With rSCAN, we obtain for a 2D sheet of GaSbSe$_2$Te (remark: doubtful) an electron affinity of 5.29 eV.